First-principles data

orthorhombic RuV2Si [#40] / DFT-r2SCAN / density: 7.53 g/cm³ / energy above competing phases: 12 meV/atom / cohesive energy: 5.70 eV/atom / states at Fermi level: 0.54 per eV per atom
monoclinic Al4Ge3O12 [#12] / DFT-HSE06 / net magnetic moment: 0.00 μB per atom
monoclinic double perovskite TaDySr2O6 / DFT-HSE06 (remark: 4f levels left out) / calculated least direct gap: 5.54 eV
Zn5Te4Se [P3m1] / HSE06+D3 / calculated least direct gap: 1.54 eV / calculated band gap with spin-orbit coupling: 1.23 eV / density: 5.74 g/cm³ / energy above competing phases: 24 meV/atom